Computed values

- interstitial H at the (011) twin boundary in MnP-type NiSi, one solute atom per 0.66 nm²: r²SCAN (remark: not checked against measurements) most negative segregation energy from an interstitial site in bulk NiSi (negative if segregation is favoured) -0.12 eV